crystal  system  theory  result
the reaction Ir(EtCp)(cod)* + O* → Ir(cyclo[CH2CH2CHCHCH2CHCHCH])(EtCp)* + OH* on Ir(100)  cod: 1,5-cyclooctadiene  rev-vdW-DF2  length of the breaking C-H bond in the transition state 1.36 Å; d(H–O) at the transition state for the incipient bond 1.35 Å; ν‡ (magnitude of the imaginary frequency, fixed slab) 1487 cm⁻¹; Bader charge on the adsorbate in the transition state (net) -0.22 e; ZPE correction to E<sub>a</sub>,fwd -0.17 eV
the reaction HCHO* → HCO* + H* on Ru(0001) precovered with 2.9 CH2CHCH2 per nm²  1.02 nm² cell  rev-vdW-DF2  length of the breaking C-H bond in the transition state 1.61 Å; ν‡ (magnitude of the imaginary frequency, fixed slab) 632 cm⁻¹; Bader charge on the adsorbate in the transition state (net) -0.70 e; ZPE correction to E<sub>a</sub>,fwd -0.09 eV